Calculated properties

CaAg2GeSi (I4mm), (100) surface, 6.4 Å film by HSE06 hybrid DFT -> computed E_g 0.00 eV